{"formula": "SrCa3O4", "sg": "Pm-3m, No. 221", "xc": "LDA", "E_mix (ref. SrO and CaO, both Fm-3m) [meV/atom]": 46.95}